With rev-vdW-DF2, we obtain for VRu2 [Immm] (-1.6% biaxial strain in the (100) plane) a density of states within about 0.2 eV of the Fermi energy of 1.382 states/eV per atom and a mean magnitude of the group velocity on the Fermi surface of 3.391 10⁵ m/s.
With r2SCAN meta-GGA, we obtain for CsZn4BiAs2 [P4/mmm] (under 2 GPa) a volume change of -5.189 %.